First-principles data

At the Stillinger-Weber (force field) level, Cd₃Hg₂S₄Se (I4̄m2) shows an average volume per atom of 25.5 Å^3/atom.